Simulation summary

crystal & space group & system & functional & work function [eV] \\
\hline
(1 1 0)-oriented Pd$_{2}$Pt$_{4}$V surface & C2/m, no. 12 & 10.5 Å film & HSE06 & 5.1 \\